Computed values

Q: What does r2SCAN give for the La-Nb-Ru compound LaNb2Ru3 [#123] (remark: without LO-TO splitting)?
A: The ω_max(Γ) is 267 cm-1.

Q: What does PET-MAD-S 1.6 (machine-learned potential) give for Pb2CdSnS4 [Pmm2] (remark: without LO-TO splitting)?
A: The ω_max(Γ) is 235 cm-1.

Q: What does PBEsol give for the rubidium zinc phosphide RbZnP [#129] (remark: without LO-TO splitting)?
A: The ω_max(Γ) is 274 cm-1.

Q: What does r2SCAN give for Li2RaGeSe4 [I-42m] (-1.6% biaxial strain in the (001) plane) (remark: without LO-TO splitting)?
A: The ω_max(Γ) is 307 cm-1.

Q: What does PET-OMAD-S (machine-learned potential) give for RbBeP [P63/mmc] (remark: without LO-TO splitting)?
A: The ω_max(Γ) is 591 cm-1.

Q: What does PBEsol give for Sn2Ge3C [#156] (biaxially strained by +2.4% in the (10-10) plane) (remark: without LO-TO splitting)?
A: The ω_max(Γ) is 557 cm-1.

Q: What does SevenNet-0 (machine-learned potential) give for ordered Na0.5Li0.5AuF4 [#12] (biaxially strained by +3.6% in the (001) plane) (remark: without LO-TO splitting)?
A: The ω_max(Γ) is 546 cm-1.

Q: What does PBEsol give for InAl2NAs2 [Imm2] (remark: without LO-TO splitting)?
A: The ω_max(Γ) is 709 cm-1.

Task: estimate the HSE06 result for the actinium gallium fluoride AcGaF6 [#166] (at 12 GPa) (remark: without LO-TO splitting).
Answer: ω_max(Γ) 645 cm-1

Task: estimate the PET-OMat-S+D3(BJ) (machine-learned potential) result for the magnesium aluminum selenide MgAl2Se4 [#121] (remark: without LO-TO splitting).
Answer: ω_max(Γ) 415 cm-1

Q: What does PET-OMat-S (machine-learned potential) give for Na4H2O2BrCl [#6] (uniaxial [010] strain of -3%, laterally clamped) (remark: without LO-TO splitting)?
A: The ω_max(Γ) is 3678 cm-1.

Task: estimate the r2SCAN result for the indium gallium aluminum phosphide In3Ga2AlP6 [#21] (remark: without LO-TO splitting).
Answer: ω_max(Γ) 418 cm-1